1. Pd in Fm-3m, cubic, migration of the S interstitial, at 1 bar S2, assuming a dilute solution and no compound formation: PBEsol + harmonic transition-state theory on rescaled r2SCAN geometries and vibrations (remark: not checked against measurements; run without spin, though r2SCAN would give the crystal moments; beyond the dilute limit, so only a formal value) log₁₀ of the permeability Φ (atoms m⁻¹ s⁻¹) at 100 °C 7.4, log₁₀ of the permeability Φ (atoms m⁻¹ s⁻¹) at 400 °C 11.9
2. W in Im-3m, cubic, migration of the S interstitial, at 1 bar S2, assuming a dilute solution and no compound formation: RPBE + harmonic transition-state theory on rescaled r2SCAN geometries and vibrations (remark: not checked against measurements; the barrier differs much at the rougher settings that chose the path) log₁₀ of the permeability Φ (atoms m⁻¹ s⁻¹) at 100 °C -59.2, log₁₀ of the permeability Φ (atoms m⁻¹ s⁻¹) at 400 °C -25.3, log₁₀ of the permeability Φ (atoms m⁻¹ s⁻¹) at 800 °C -9.5